{"compound": "Ga3Al5PAs7", "space_group": "R3m", "system": "at 1.5 GPa", "method": "PBEsol+D3", "computed band gap [eV]": 1.22}
{"compound": "CaV2O6", "space_group": "No. 12", "system": "-1% uniaxial deformation along [010]", "method": "HSE06", "computed band gap [eV]": 4.55}
{"compound": "tetragonal TaRu", "method": "LDA", "density of states within about 0.2 eV of the Fermi level [states/eV per atom]": 0.998, "mean Fermi velocity [10⁵ m/s]": 5.032}
{"compound": "ZrTiPd2Si2", "space_group": "No. 160", "method": "HSE06", "elastic constant C33 [GPa]": 271.0, "elastic constant C44 [GPa]": 55.14, "Poisson's ratio (Hill average)": 0.322, "longitudinal speed of sound in a polycrystal [km/s]": 6.123, "transverse speed of sound in a polycrystal [km/s]": 3.141, "elastic Debye temperature [K]": 403.6}
{"compound": "ZrPo", "space_group": "No. 194", "system": "+1% uniaxial deformation along [1-100]", "method": "PBEsol+SOC", "density of states within about 0.2 eV of the Fermi level [states/eV per atom]": 0.332, "energy relative to the unstrained cell [meV/atom]": 0.636, "uniaxial stress, positive in tension [GPa]": 0.829}
{"compound": "HoNi4Zn4Al4", "space_group": "No. 139", "method": "PBE", "lattice constant a [Å]": 8.617, "lattice constant c [Å]": 4.970}
{"compound": "CsMgIrCl6", "space_group": "No. 149", "method": "PET-MAD-S 1.6 (machine-learned potential)", "volume [Å³ per atom]": 30.1}
{"compound": "LuHI2", "space_group": "No. 194", "method": "rev-vdW-DF2", "computed smallest direct gap [eV]": 3.075}
{"compound": "Ru3Pt2NiAl2", "space_group": "No. 123", "system": "shear strain of +1.8% between the [001] and [110] directions", "method": "r2SCAN", "density of states within about 0.2 eV of the Fermi level [states/eV per atom]": 0.921, "energy relative to the unstrained cell [meV/atom]": 2.338, "shear stress [GPa]": 3.103}
{"compound": "Mg3Y3PtAgAl", "space_group": "No. 174", "method": "MACE-MPA-0 (machine-learned potential)", "volume [Å³ per atom]": 23.1}
{"compound": "WP", "space_group": "No. 109", "method": "MACE-MPA-0 (machine-learned potential)", "formation energy [eV per atom]": -0.38}
{"compound": "CaPdSn2", "space_group": "No. 62", "method": "r2SCAN", "volume [Å³ per atom]": 23.4}
{"compound": "Zr3GeP", "space_group": "No. 63", "method": "r2SCAN", "bulk modulus [GPa]": 124}
{"compound": "WPt6Zn", "space_group": "P4/mmm", "method": "LDA+SOC", "computed band gap [eV]": 0.00}
{"compound": "Fr3RbBrCl3", "space_group": "No. 38", "method": "HSE06", "computed band gap [eV]": 5.28}
{"compound": "Co2NiGa3", "space_group": "No. 123", "system": "under biaxial strain of -1.5% in the (001) plane, other dimensions fixed", "method": "rVV10", "density of states within about 0.2 eV of the Fermi level [states/eV per atom]": 0.471}
{"compound": "Sr2CuF6", "space_group": "No. 64", "method": "HSE06", "largest spin moment on one atom [μB]": 0.803}
{"compound": "Ba2RuPbS6", "space_group": "P4/mmm", "system": "at 4 GPa", "method": "MACE-MPA-0 (machine-learned potential)", "volume [Å³ per atom]": 24.2}
{"compound": "Co5Al7", "space_group": "No. 38", "method": "MACE-MPA-0 (machine-learned potential)", "remark": "without LO-TO splitting", "highest zone-center phonon frequency [cm⁻¹]": 350}
{"compound": "Nb3VTe8", "space_group": "No. 187", "method": "HSE06+D3(BJ)", "formation energy [eV per atom]": -0.53}
{"compound": "Sc2FeZn4Ge2", "space_group": "No. 139", "method": "vdW-DF2", "computed band gap [eV]": 0.00}
{"compound": "Cu2InGaS4", "space_group": "No. 121", "system": "at 6 GPa", "method": "TASK", "hole mass (harmonic mean over directions) [m_e]": 0.472}
{"compound": "SnSb", "space_group": "R3m", "method": "rVV10", "elastic constant C33 [GPa]": 42.52, "elastic constant C44 [GPa]": 9.90, "Poisson's ratio (Hill average)": 0.303}
{"compound": "Ga2Si2O7", "space_group": "No. 12", "method": "SevenNet-0 (machine-learned potential)", "lowest optical phonon at the zone centre (negative if imaginary) [cm⁻¹]": 79.90}